r2SCAN gives tetragonal Au7Fe2Nb (P4/mmm, No. 123) a maximum on-site magnetic moment of 3.21 μ_B, a magnetic polarization J of 0.00 T, a magnitude of the spin polarization at the Fermi level of 0.00 % and an energy of the lowest non-ferromagnetic order relative to the ferromagnetic state of -4 meV per magnetic atom.
r2SCAN predicts that rhombohedral GeMo2Ti6 (R-3, No. 148) (remark: the magnetic order is undecided) has a maximum on-site magnetic moment of 0.41 μ_B, a magnetic polarization J of 0.24 T, a magnitude of the spin polarization at the Fermi level of 14 % and an energy of the lowest non-ferromagnetic order relative to the ferromagnetic state of 1 meV per magnetic atom.
r2SCAN gives LiCo2Al (I4/mmm) a maximum on-site magnetic moment of 1.39 μ_B, a magnetic polarization J of 0.63 T and a magnitude of the spin polarization at the Fermi level of 0.00 %.
HSE06 gives Mn2F5 (P-1) a maximum on-site magnetic moment of 4.20 μ_B, a magnetic polarization J of 0.00 T and an energy of the lowest non-ferromagnetic order relative to the ferromagnetic state of -9 meV per magnetic atom.
r2SCAN predicts that CaZrAs (Cmme) has a maximum on-site magnetic moment of 0.26 μ_B, a magnetic polarization J of 0.00 T, a magnitude of the spin polarization at the Fermi level of 0.00 % and an energy of the lowest non-ferromagnetic order relative to the ferromagnetic state of -9 meV per magnetic atom.
r2SCAN gives orthorhombic Sc4Si3 (Cmcm, No. 63) (remark: the magnetic order is undecided) a maximum on-site magnetic moment of 0.12 μ_B, a magnetic polarization J of 0.04 T, a magnitude of the spin polarization at the Fermi level of 16 % and an energy of the lowest non-ferromagnetic order relative to the ferromagnetic state of 1 meV per magnetic atom.
r2SCAN gives trigonal BaCr5Fe3 (P-3m1, No. 164) a maximum on-site magnetic moment of 2.95 μ_B, a magnetic polarization J of 0.00 T and a magnitude of the spin polarization at the Fermi level of 0.00 %.
r2SCAN predicts that orthorhombic AlBaHf (Cmcm, No. 63) has a maximum on-site magnetic moment of 0.10 μ_B, a magnetic polarization J of 0.00 T, a magnitude of the spin polarization at the Fermi level of 16 % and an energy of the lowest non-ferromagnetic order relative to the ferromagnetic state of 92 meV per magnetic atom.